ωB97X-D3(BJ) gives gaseous MeNH2⁺ (doublet, cation of: methylamine) a length of the shortest C-H bond of 1.091 Å, a longest C–H bond distance of 1.113 Å, a C-N internuclear distance of 1.414 Å and a nitrogen–hydrogen bond length of 1.021 Å.
ωB97X-D3(BJ) gives gaseous NEtMe2⁺ (doublet, cation of: ethyldimethylamine) a length of the shortest C-H bond of 1.096 Å, a longest C–H bond distance of 1.106 Å, a bond distance R(C-C) of 1.537 Å, a length of the shortest C-N bond of 1.444 Å and a longest C–N bond distance of 1.454 Å.